orthorhombic Ca2Ir2B [Immm]
functional: r2SCAN
wavelength of the reflectance dip: 740 nm
dip reflectance: 40 %

cubic CsPdHg3 [Pm-3m]
functional: r2SCAN
wavelength of the reflectance dip: 530 nm
dip reflectance: 34 %